## OH-terminated α-cristobalite SiO2(101) with 4.9 single Si-OH groups per nm², band of the symmetric C-H stretch of CH3 bonded to Si (3 modes per cell) at the reacting site before the step O-SiMe3* + ZrCp(NMe2)3 → O-Zr(C5H5)(NMe2)2* + SiMe3(NMe2) (earlier: SiMe3(NMe2) binds at O-H and loses NMe2 as HNMe2), 1.6 nm² cell
r2SCAN+rVV10 results
average interatomic distance in the bonds that stretch: 1.095 Å
axial component of the bond's Cartesian interatomic force constant: 30.0 eV/Å²

## pristine Ru(0001) slab, band of the C-O stretch of CO bonded to W (the higher in wavenumber of 2 such; one mode per cell) at the reacting site after the step W(CO)6 → W(CO)5* + CO*, 1.0 nm² cell
rev-vdW-DF2 results
remark: the product may have lower forms
average interatomic distance in the bonds that stretch: 1.152 Å

## amorphous InGaZnO4 with a surface OH density of 6.9 nm⁻², band of the O-H stretch of weakly hydrogen-bonded OH bonded to Ga and In (one mode per cell) at the reacting site after the step O-H* + SiH3(NiPr2) → O-SiH3* + HNiPr2, 1.2 nm² cell
rev-vdW-DF2 results
remark: one small patch, and a learned potential made the glass; the product may have lower forms
average interatomic distance in the bonds that stretch: 0.979 Å

## (0001) surface of β-Si3N4 bearing 6.0 NH2 and 6.0 NH per square nanometer, band of the antisymmetric Si-N stretch of NH bonded to two Si (one mode per cell) at the reacting site after the step N-H* + MoCl5 → N-MoCl4* + HCl, 1.5 nm² cell
r2SCAN+rVV10 results
remark: other bonds also changed, which the equation doesn't show; the product may have lower forms
average interatomic distance in the bonds that stretch: 1.709 Å
axial component of the bond's Cartesian interatomic force constant: 20.5 eV/Å²

## pristine Ir(111) slab, band of the C-H stretch of CH3 bonded to O (the 2nd highest in wavenumber of 3 such; one mode per cell) at the reacting site before the step OMe* + H* → MeOH (earlier: MeOH dissociates at a bond to H), 1.0 nm² cell
rev-vdW-DF2 results
average interatomic distance in the bonds that stretch: 1.117 Å

## Si(100)-(2×1), with one NH2 and one H on each dimer, and every NH2 on the same side of the row, band of the Si-N stretch of NH2 bonded to Si (2 modes per cell) at the reacting site after the step N-H* + SiMe3(NMe2) → N-SiMe3* + HNMe2, 1.2 nm² cell
rev-vdW-DF2 results
remark: the product may have lower forms
average interatomic distance in the bonds that stretch: 1.767 Å

## aminated monoclinic HfO2(001) with 3.8 bridging NH2 and 3.8 bridging OH per nm², band of the symmetric N-H stretch of NH2 bonded to two Hf (one mode per cell) at the reacting site before the step N-H* + SiMe3(NMe2) → N-SiMe3* + HNMe2, 1.1 nm² cell
rev-vdW-DF2 results
average interatomic distance in the bonds that stretch: 1.023 Å

## bare Mo(110), band of the symmetric Mo-C stretch of C bonded to two C and two Mo (mixed with the symmetric Mo-C stretch of CH bonded to two C and two Mo; skeletal bend at CH bonded to two C and two Mo; one mode per cell) at the reacting site after the step C5H5* → C5H4* + H* (earlier: Cp is adsorbed alone), 1.1 nm² cell
DFT-PBEsol results
remark: the product may have lower forms
average interatomic distance in the bonds that stretch: 2.273 Å